According to LDA, a neutral Hf vacancy (V_Hf) (next to 4 S and 2 Se) in a sheet of HfSSe (27-site supercell) (remark: doubtful) has a valence band maximum below the vacuum level of 6.41 eV. According to PW91, the (11-20) surface of Al2NP (P3m1) (6.9 Å thick) has a valence band maximum below the vacuum level of 5.22 eV. According to PBEsol, the (11-20) surface of wurtzite mercury(II) selenide (P63mc) (10.9 Å thick) has a valence band maximum below the vacuum level of 5.35 eV. Measurements on HgSe (F-43m) find an ionisation energy of 5.8 eV (photoelectric threshold). According to PW91, the (11-20) surface of Ga2NP (P3m1) (5.3 Å film) has a valence band maximum below the vacuum level of 5.44 eV. According to PBE+D3, the (11-20) surface of ordered In0.5Ga0.5As (P3m1) (8.4 Å thick) has a valence band maximum below the vacuum level of 5.12 eV. According to LDA, the (11-20) surface of MgCd2PAs (P3m1) (4.2 Å film) has a valence band maximum below the vacuum level of 5.09 eV. According to PBE+D3(BJ), a two-dimensional crystal of PbCdTe2 (R3m) (1 monolayer) (remark: doubtful) has a valence band maximum below the vacuum level of 5.31 eV. According to HSE06@PBE, a two-dimensional crystal of ordered GaTe0.5Se0.5 (R3m) (1 monolayer) (remark: doubtful) has a valence band maximum below the vacuum level of 5.42 eV. According to PBEsol, the (11-20) surface of hexagonal gallium monophosphide (3.8 Å thick) has a valence band maximum below the vacuum level of 5.81 eV. In experiments on GaP (F-43m), the ionisation energy is 6.01 eV. At the r2SCAN level, a two-dimensional crystal of AsSbCl3I3 (remark: doubtful) shows a valence band maximum below the vacuum level of 7.08 eV. According to PBE, the (100) surface of ordered SrHf0.5Ti0.5O3 (I4/m) (5.6 Å thick) has a valence band maximum below the vacuum level of 5.40 eV. At the HSEsol level, the (010) surface of MgV2O6 (C2/m) (3.5 Å film) shows a valence band maximum below the vacuum level of 8.63 eV. At the LDA level, the (110) surface of TaC (F-43m) (6.7 Å film) shows a valence band maximum below the vacuum level of 4.51 eV. At the PBEsol level, the (11-20) surface of GaAlSbBi (R3m) (4.5 Å thick) shows a valence band maximum below the vacuum level of 4.81 eV. According to PBE, the (11-20) surface of SnSiC2 (P3m1) (8.4 Å film) has a valence band maximum below the vacuum level of 4.85 eV. According to LDA, the (110) surface of ordered Sn0.25Si0.25Ge0.5 (I-42d) (6.3 Å thick hydrogen-passivated film) has a valence band maximum below the vacuum level of 4.52 eV. According to WC, a (100) slab of yttrium(III) oxide (around 11 Å in thickness) has a valence band maximum below the vacuum level of 5.02 eV. At the PBE+D3(BJ) level, a two-dimensional crystal of ordered In0.5Ga0.5Se0.5Te0.5 (R3m) (3 monolayers) (remark: doubtful) shows a valence band maximum below the vacuum level of 4.67 eV. At the PBE level, the (001) surface of tetragonal scheelite KO4I (13.0 Å thick) shows a valence band maximum below the vacuum level of 7.83 eV. At the PBEsol level, the (10-11) surface of PbSb2O6-type strontium metaantimonate (7.0 Å thick) shows a valence band maximum below the vacuum level of 6.66 eV. At the r2SCAN level, the (001) surface of rock-salt AgCl (Fm-3m) (8.2 Å film) shows a valence band maximum below the vacuum level of 5.68 eV. Experimentally, AgCl (Fm-3m) has an ionisation energy of 6 eV (photoemission threshold). According to r2SCAN, a two-dimensional crystal of LaOBiSeS has a valence band maximum below the vacuum level of 5.38 eV. At the optB88-vdW level, a two-dimensional crystal of ordered SnS1.75Se0.25 (Pm) (1 monolayer) (remark: doubtful) shows a valence band maximum below the vacuum level of 6.71 eV. At the PBEsol level, the (001) surface of HfSnO4 (P21/c) (10.8 Å thick) shows a valence band maximum below the vacuum level of 6.71 eV. According to PBEsol+D3, a sheet of Bi3SbTe6 (Pm) (1 layer) has a valence band maximum below the vacuum level of 5.30 eV. According to PW91, the (100) surface of BPS4 (I-4) (7.9 Å film) has a valence band maximum below the vacuum level of 5.62 eV. At the WC level, the (001) surface of zirconium orthogermanate (I41/a) (10.5 Å thick) shows a valence band maximum below the vacuum level of 7.32 eV. According to LDA, a two-dimensional crystal of ordered W0.5Mo0.5O2 (Cm) (1 monolayer) has a valence band maximum below the vacuum level of 6.91 eV. At the r2SCAN level, the (001) surface of hafnium(IV) selenide (P21/c) (9.7 Å thick) shows a valence band maximum below the vacuum level of 5.48 eV. According to r2SCAN, the (100) surface of RuPdGe2 (P21) (4.8 Å thick) has a valence band maximum below the vacuum level of 4.73 eV. At the PBE0@PBE level, a two-dimensional crystal of lead monoselenide (Cmcm) (4 monolayers) shows a valence band maximum below the vacuum level of 5.11 eV. At the HSE06 level, the (001) surface of c-elemental silicon (6.8 Å thick hydrogen-passivated film) shows a valence band maximum below the vacuum level of 5.77 eV.